Simulation summary

At the r2SCAN+rVV10 level, orthorhombic KAlBr<sub>4</sub> [Pnna] (at 300 kelvin) shows a cubic forces at classical thermal displacements percent of harmonic of 21, a four phonon percent of heat carrying phonons scattering of 25 and a tunnelling percent of conductivity of 40.

According to HSE06 hybrid DFT, p-type conduction in tetragonal TbIrSi<sub>3</sub> [I4mm] has a Seebeck coefficient at 600 K (doping 1e+18 per cm³) of 5 μV/K, a Seebeck coefficient at 600 K (doping 1e+19 per cm³) of 5 μV/K, a Seebeck coefficient at 600 K (doping 1e+20 per cm³) of 5 μV/K and a Seebeck coefficient at 600 K (doping 1e+21 per cm³) of 4 μV/K.

At the r2SCAN + spin-orbit coupling level, mobile electrons in rhombohedral MgIn<sub>2</sub>Se<sub>2</sub>S<sub>2</sub> [R-3m] shows a Seebeck coefficient at 600 K (doping 1e+18 per cm³) of -363 μV/K, a Seebeck coefficient at 600 K (doping 1e+19 per cm³) of -178 μV/K and a Seebeck coefficient at 600 K (doping 1e+20 per cm³) of -57 μV/K.

At the r2SCAN meta-GGA level, NaCuZr2F11 [P-1] shows an isochoric specific heat at 298 K of 0.660 J/(g K).

At the r2SCAN + spin-orbit coupling level, holes in Cd4SiS6 [Cc] shows a highest power factor over relaxation time (with a coefficient of at least 100 microvolt per K, 300 K) of 9.6 ×10¹⁰ W/(m K² s).

According to r2SCAN + spin-orbit coupling, mobile electrons in orthorhombic ZrI<sub>2</sub> [Pmn2<sub>1</sub>] (remark: The undoped crystal's own electrons and holes change the coefficient by 10 μV/K or more up to 10¹⁸ per cm³ at 300 K, up to 10²⁰ at 600 K and up to 10²⁰ at 900 K, and the second set's often at heavier doping and lower temperature too. Those values hang on the gap, and on giving electrons and holes the same relaxation time. r2SCAN usually makes a gap too narrow. HSE06 gives these bands a gap of 0.65 eV) has a Seebeck coefficient at 300 K (doping 1e+18 per cm³) of -519 μV/K, a Seebeck coefficient at 300 K (doping 1e+19 per cm³) of -447 μV/K, a Seebeck coefficient at 300 K (doping 1e+20 per cm³) of -252 μV/K and a Seebeck coefficient at 300 K (doping 1e+21 per cm³) of -84 μV/K.

At the HSE06 + spin-orbit coupling level, p-type conduction in orthorhombic CaPtO<sub>3</sub> [Cmcm] shows a Seebeck coefficient at 300 K (doping 1e+18 per cm³) of 752 μV/K, a Seebeck coefficient at 300 K (doping 1e+19 per cm³) of 554 μV/K, a Seebeck coefficient at 300 K (doping 1e+20 per cm³) of 358 μV/K and a Seebeck coefficient at 300 K (doping 1e+21 per cm³) of 173 μV/K.

At the r2SCAN+rVV10 level, monoclinic ZnPSeS<sub>2</sub> [C2/m] shows a highest phonon frequency of 597 cm-1, a highest longitudinal phonon frequency at gamma of 590 cm-1, a mean phonon frequency of 229 cm-1, a Debye temperature of the mean phonon frequency of 439 K, a widest phonon gap of 98 cm-1 and a zero point energy of 42.5 meV/atom.